Calculated properties

LAK on r²SCAN geometries predicts that a Ga atom (bonded to 4 O; 4.00 Å from the defect) at an O vacancy (charge 0; the missing O was bonded to 1 In, 1 Ga and 2 Zn; nearest metals In at 1.9 Å, Zn at 2.0 Å, Zn at 2.2 Å, Ga at 2.3 Å and Zn at 3.6 Å) in amorphous InGaZnO4 of low density (5.53 g/cm³) (remark: such values missed their lab check; a learned potential made the glass) has a ⁷¹Ga quadrupolar coupling constant C_Q of 14.7 MHz.

LAK on r²SCAN geometries predicts that a Ga atom (neighbours O at 1.89, 1.92, 1.96, 2.03 and 2.06 Å; nearest metal In at 3.09 Å; 2.54 Å from the defect) at interstitial H (charge +1; as a hydroxyl; nearest metals Ga at 2.5 Å, Ga at 2.7 Å, In at 2.7 Å, In at 2.7 Å and Ga at 2.8 Å) in amorphous In-Ga mixed oxide with a molar In-to-Ga ratio of 1:1 (remark: such values missed their lab check; a learned potential made the glass) has a ⁷¹Ga quadrupolar coupling constant C_Q of -8.6 MHz and a quadrupolar asymmetry of 0.52.

LAK on r²SCAN geometries gives a Ga atom (bonded to 5 O; 3.85 Å from the defect) at interstitial H (charge +1; as a hydroxyl; nearest metals Ga at 2.2 Å, Ga at 2.3 Å, Ga at 2.6 Å, Ga at 2.8 Å and Ga at 3.4 Å) in amorphous Ga-Zn mixed oxide with a molar Ga-to-Zn ratio of 2:1 (remark: such values missed their lab check; a learned potential made the glass) a ⁷¹Ga quadrupolar coupling constant C_Q of 16.5 MHz.

DFT-r2SCAN predicts that a Ga atom (bonded to 5 O; to 4 O without the defect; 3.32 Å from the defect) at an O vacancy (charge 0; the missing O was bonded to 3 Ga; nearest metals Ga at 1.5 Å, Ga at 1.6 Å, Ga at 2.5 Å, Ga at 3.3 Å and Ga at 3.3 Å) in amorphous Ga₂O₃ (remark: such values missed their lab check; a learned potential made the glass) has a ⁷¹Ga quadrupolar coupling constant C_Q of -15.4 MHz and a quadrupolar asymmetry of 0.70.

DFT-r2SCAN gives a Ga atom (bonded to 4 O; 3.71 Å from the defect) at interstitial H (charge -1; as H on metal; nearest metals In at 1.8 Å, Ga at 2.7 Å, In at 2.9 Å, Ga at 3.3 Å and Ga at 3.7 Å) in amorphous 2:2:1 indium-gallium-zinc oxide (remark: such values missed their lab check; a learned potential made the glass; usually not the lowest form at this charge; includes a lasting rearrangement of the glass) a ⁷¹Ga quadrupolar coupling constant C_Q of -17.6 MHz and a quadrupolar asymmetry of 0.52.

LAK on r²SCAN geometries predicts that a Ga atom (bonded to 4 O at 1.83 to 1.92 Å) in amorphous In-Ga-Zn oxide (In:Ga:Zn = 2:1:1) (defect-free, quenched sample 7) (remark: such values missed their lab check; a learned potential made the glass) has a ⁷¹Ga quadrupolar coupling constant C_Q of 23.8 MHz.

DFT-r2SCAN predicts that a Ga atom (bonded to 4 O; 3.15 Å from the defect) at interstitial H (charge -1; as H on metal; nearest metals Ga at 1.5 Å, In at 3.0 Å, In at 3.0 Å, Ga at 3.1 Å and Ga at 3.2 Å) in amorphous In-Ga mixed oxide with a molar In-to-Ga ratio of 1:2 (remark: such values missed their lab check; a learned potential made the glass; usually not the lowest form at this charge) has a ⁷¹Ga quadrupolar coupling constant C_Q of -10.9 MHz and a quadrupolar asymmetry of 0.63.

r²SCAN with semicore states gives a Ga atom (bonded to 4 O at 1.81 to 1.93 Å) in amorphous 1:3:6 indium-gallium-zinc oxide (undefected host, quenched structure no. 3) (remark: such values missed their lab check; a learned potential made the glass) a ⁷¹Ga quadrupolar coupling constant C_Q of 24.8 MHz.

LAK on r²SCAN geometries gives a Ga atom (bonded to 4 O at 1.84 to 1.89 Å) in amorphous In-Ga-Zn oxide (In:Ga:Zn = 3:1:1) (defect-free, quenched sample 3) (remark: such values missed their lab check; a learned potential made the glass) a ⁷¹Ga quadrupolar coupling constant C_Q of 14.1 MHz.

LAK on r²SCAN geometries predicts that a Ga atom (bonded to 4 O; 3.76 Å from the defect) at interstitial H (charge -1; as a hydroxyl; nearest metals Ga at 2.5 Å, Ga at 2.6 Å, Ga at 2.6 Å, Ga at 2.7 Å and Ga at 2.8 Å) in amorphous Ga-Zn mixed oxide with a molar Ga-to-Zn ratio of 5:1 (remark: such values missed their lab check; a learned potential made the glass; metals trap two of the electrons, and in HSE06 such forms are almost never as stable as charge +1) has a ⁷¹Ga quadrupolar coupling constant C_Q of -24.7 MHz.

DFT-r2SCAN gives a Ga atom (bonded to 4 O; 3.24 Å from the defect) at an O vacancy (charge +2; the missing O was bonded to 1 Ga and 3 Zn; nearest metals Zn at 2.0 Å, Zn at 2.3 Å, Zn at 2.5 Å, Ga at 3.2 Å and Ga at 3.2 Å) in amorphous Ga-Zn oxide (Ga:Zn = 1:1) (remark: such values missed their lab check; a learned potential made the glass; includes a lasting rearrangement of the glass) a ⁷¹Ga quadrupolar coupling constant C_Q of 17.9 MHz and a quadrupolar asymmetry of 0.51.

DFT-r2SCAN predicts that a Ga atom (with a share of the trapped electrons; neighbours O at 1.90, 1.96 and 2.08 Å; nearest metal Zn at 2.38 Å; 4.02 Å from the defect) at an O vacancy holding one H (charge -1; as H on metal; the missing O was bonded to 1 In, 2 Ga and 1 Zn; nearest metals Zn at 1.8 Å, In at 2.2 Å, Ga at 2.4 Å, Ga at 3.1 Å and Zn at 3.4 Å) in amorphous In-Ga-Zn oxide (In:Ga:Zn = 1:2:1) (remark: such values missed their lab check; a learned potential made the glass; it may ionize in a larger cell; metals trap two of the electrons, and in HSE06 such forms are almost never as stable as charge +1) has a ⁷¹Ga quadrupolar coupling constant C_Q of -32.0 MHz and a quadrupolar asymmetry of 0.46.

LAK on r²SCAN geometries gives a Ga atom (bonded to 4 O at 1.82 to 1.84 Å) in amorphous 1:1:2 indium-gallium-zinc oxide (undefected host, quenched structure no. 4) (remark: such values missed their lab check; a learned potential made the glass; the sign means little, as η is near 1) a ⁷¹Ga quadrupolar coupling constant C_Q of 6.7 MHz.

LAK on r²SCAN geometries gives a Ga atom (bonded to 4 O at 1.83 to 1.88 Å) (the higher in coupling of 2 such) in amorphous In-Ga mixed oxide with a molar In-to-Ga ratio of 1:5 (undefected host, quenched structure no. 1) (remark: such values missed their lab check; a learned potential made the glass) a ⁷¹Ga quadrupolar coupling constant C_Q of 22.7 MHz.

LAK on r²SCAN geometries gives a Ga atom (bonded to 4 O; 3.70 Å from the defect) at an O vacancy holding one H (charge +1; as H on metal; the missing O was bonded to 2 In, 1 Ga and 1 Zn; nearest metals In at 2.1 Å, In at 2.2 Å, Ga at 2.2 Å, Zn at 2.6 Å and Zn at 3.6 Å) in amorphous 1:3:2 indium-gallium-zinc oxide (remark: such values missed their lab check; a learned potential made the glass) a ⁷¹Ga quadrupolar coupling constant C_Q of 9.8 MHz.

DFT-r2SCAN gives a Ga atom (bonded to 5 O; 3.33 Å from the defect) at an O vacancy holding two H (charge +2; as one H on metal and a hydroxyl; the missing O was bonded to 3 In and 1 Zn; nearest metals In at 2.0 Å, Zn at 2.1 Å, In at 2.3 Å, In at 2.7 Å and Ga at 3.1 Å) in amorphous 4:2:3 indium-gallium-zinc oxide (remark: such values missed their lab check; a learned potential made the glass) a ⁷¹Ga quadrupolar coupling constant C_Q of 11.2 MHz and a quadrupolar asymmetry of 0.65.

DFT-r2SCAN gives a Ga atom (bonded to 4 O; 3.59 Å from the defect) at an O vacancy (charge 0; the missing O was bonded to 1 In and 3 Zn; nearest metals Zn at 1.5 Å, Zn at 1.7 Å, In at 1.9 Å, Zn at 2.5 Å and Zn at 3.6 Å) in amorphous 1:1:4 indium-gallium-zinc oxide (remark: such values missed their lab check; a learned potential made the glass) a ⁷¹Ga quadrupolar coupling constant C_Q of 11.1 MHz and a quadrupolar asymmetry of 0.81.

HSE06 on r²SCAN geometries predicts that a Ga atom (bonded to 5 O; 3.57 Å from the defect) at an O vacancy (charge 0; the missing O was bonded to 3 Ga; nearest metals Ga at 1.6 Å, Ga at 1.7 Å, Ga at 2.4 Å, Ga at 2.8 Å and Ga at 3.2 Å) in amorphous In-Ga-Zn oxide (In:Ga:Zn = 1:4:1) (remark: such values missed their lab check; a learned potential made the glass) has a ⁷¹Ga quadrupolar coupling constant C_Q of 8.6 MHz.